Simulation summary

Al(CH3)2* + CuCl* -> Al(CH3)2Cl* + Cu* on Al-terminated θ-CuAl2 (001)
functional: harmonic transition-state theory on rev-vdW-DF2
remark: this method missed its lab check on barriers; the saddle is only one stage's, and another may be higher; a lower minimum lies just before the saddle; DFT didn't follow the whole path
lg(k_f/s⁻¹) at 200 °C, site-normalised, unit coverages: 13.0
lg(k_f/s⁻¹) at 300 °C, site-normalised, unit coverages: 13.1
lg(k_f/s⁻¹) at 400 °C, site-normalised, unit coverages: 13.1

an isolated pair of neutral N and P atoms, lowest electronic state found, head-on collision, by centre-of-mass energy
functional: scalar-relativistic r²SCAN
remark: not checked against measurements
r_min at 1 eV: 1.160 Å
r_min at 3 eV: 1.130 Å
r_min at 10 eV: 1.052 Å
r_min at 30 eV: 0.928 Å
r_min at 100 eV: 0.722 Å
r_min at 300 eV: 0.4931 Å

the reaction AlH(CH3)2I* → AlH(CH3)2* + I* on Al-terminated Al3Ti(110)
functional: harmonic transition-state theory on r²SCAN+rVV10//rev-vdW-DF2
remark: the same calculation in rev-vdW-DF2 missed its lab check on barriers; the path may not begin at the reactant's pose
common logarithm of the rate constant of the back reaction in s⁻¹ per site, at 300 °C and unit coverages: 10.9

decomposition of adsorbed Si(CH3)2(OC(CH3)(CHC(CH3)(O))) to adsorbed acetylacetonate and adsorbed Si(CH3)2 on Ir(111), acac: acetylacetonate
functional: harmonic transition-state theory on rev-vdW-DF2
remark: this method missed its lab check on barriers
lg(k_fwd/s⁻¹) at 200 °C: 5.9
lg(k_fwd/s⁻¹) at 300 °C: 7.1
lg(k_fwd/s⁻¹) at 400 °C: 8.0
common logarithm of the rate constant of the back reaction in s⁻¹ per site, at 300 °C and unit coverages: 8.2

amorphous oxide with a metal composition of In:Ga:Zn = 4:1:1, O atom (bonded to 4 In; to 3 In without the defect; 2.67 Å from the defect) at an O vacancy holding one H (charge +1; as H on metal; the missing O was bonded to 4 In; nearest metals In at 2.0 Å, In at 2.1 Å, In at 2.2 Å, In at 2.8 Å and In at 3.7 Å)
functional: r2SCAN
remark: such values missed their lab check; a learned potential made the glass
¹⁷O NMR quadrupolar coupling parameter C_Q: -2.64 MHz
EFG asymmetry parameter η: 0.60

amorphous InGaZnO4 surface bearing 6.9 OH groups per nm², reaction O-Mg(C5H5)* + H2O → O-Mg(OH)* + CpH (co-reactant's ligand exchange; following O-H* + MgCp2 → O-Mg(C5H5)* + CpH; the grafted Mg is bonded to one O and one OH of the surface), surface cell area 1.16 nm²
functional: transition-state theory on HSE06-D3(BJ)//r²SCAN+rVV10
remark: r2SCAN+rVV10 missed its lab check on barriers; one patch of a glass that a learned potential made; the products lie above the transition state
base-10 logarithm of the per-site rate (s⁻¹, per free site) of barrier crossing from the gas at 1 Torr and 200 °C: 4.3
base-10 logarithm of the per-site rate (s⁻¹, per free site) of barrier crossing from the gas at 1 Torr and 300 °C: 3.9
base-10 logarithm of the per-site rate (s⁻¹, per free site) of barrier crossing from the gas at 1 Torr and 400 °C: 3.6
log10 of the rate coefficient in s⁻¹ for crossing the barrier out of the adsorbed state at 100 °C: 4.6
log10 of the rate coefficient in s⁻¹ for crossing the barrier out of the adsorbed state at 200 °C: 6.4
log10 of the rate coefficient in s⁻¹ for crossing the barrier out of the adsorbed state at 300 °C: 7.6

single C atom adsorbed on the bare Ta-terminated θ-TaN(0001) surface
functional: transition-state theory on rev-vdW-DF2
remark: the same calculation in r2SCAN+rVV10 missed its lab check on barriers
jump rate per path along the easiest diffusion direction at 25 °C: 1800 s⁻¹
jump rate per path along the easiest diffusion direction at 100 °C: 160000 s⁻¹
jump rate per path along the easiest diffusion direction at 250 °C: 2.7e+07 s⁻¹
jump rate per path along the easiest diffusion direction at 400 °C: 4.5e+08 s⁻¹

CH3CCH on δ-Ni2Si(100), Ni-terminated, in the b < a < c axis setting
functional: RPBE//rev-vdW-DF2
remark: the same calculation in rev-vdW-DF2 missed its lab check
adsorption energy E_ads (negative = bound): -1.13 eV
formation energy relative to CH4(g) and H2(g): 3.84 eV